{"formula": "(101) face of alpha-cristobalite SiO2 carrying 4.9 hydroxyls per square nanometre as single silanols", "case": "O atom (in C2H6GaO3; bonded to H and O; accepting 2 H bonds from O, donating an H bond to O) of the adsorbed product of the step O-GaMe2* + O3 → O-GaMe(CH2-OOOH)* (earlier: GaMe3 binds at O-H and loses Me as CH4), coverage 0.61 × 10¹⁴ cm⁻²", "xc": "HSE06 ΔSCF on r2SCAN+rVV10 geometries", "remark": "not checked against measurements; the product may have lower forms", "O 1s CLS vs. O-bonded O in gas-phase O3 [eV]": -2.86}